K4U5O21Te2 in P-1 | DFT-r2SCAN | second-order elastic constant C45: 5.5 GPa | second-order elastic constant C46: 6.8 GPa | second-order elastic constant C56: 5.3 GPa
Cu2AgIn in Fm-3m | DFT-r2SCAN | DOS at the Fermi level: 0.25 per eV per atom
ZrAc2Rb2S6 in C2/m | r2SCAN+rVV10 | computed min. direct gap (incl. SOC): 2.62 eV
Ga2Cu2PtNi2 in C2/m | DFT-r2SCAN | DOS at the Fermi level: 0.46 per eV per atom
NdRbSe4 in P4/nbm | r2SCAN+rVV10 | cell volume per atom: 29.0 A^3/atom
Sr2ZnNpS5 in Cmc21 | DFT-r2SCAN | Zn 3d electron count per atom (filled states): 10 | normalized first moment of the occupied Zn 3d projected density of states about the VBM: -6.19 eV | Np 6d electron count per atom (filled states): 2.4 | Np 5f electron count per atom (filled states): 3.9 | normalized first moment of the occupied Np 5f projected density of states about the VBM: -0.68 eV | S 3p electron count per atom (filled states): 5.0
IrAg2Zn8 in Immm | DFT-r2SCAN | Drude plasma energy ħΩ_p: 5.74 eV | Fermi velocity v_F (rms): 8.61 ×10⁵ m/s | figure of merit ρ_0λ: 13.6 ×10⁻¹⁶ Ω m² | smallest intraband plasma frequency: 4.48 eV | largest principal plasma frequency: 6.63 eV | ρλ product along the best axis: 11.1 ×10⁻¹⁶ Ω m²
MgS2 in Pa-3 | DFT-r2SCAN | S 3p electron count per atom (filled states): 4.8 | normalized first moment of the occupied S 3p projected density of states about the VBM: -2.88 eV